Computed values

At the PBEsol on HSE06 geometries level, Be_B–Be_B in c-BN (q = -1, S = 1/2, approximately C_2v symmetry) shows a net spin on all the B atoms of 0.03 electrons, a net spin on all the Be atoms of 0.05 electrons and a net spin on all the N atoms of 0.92 electrons.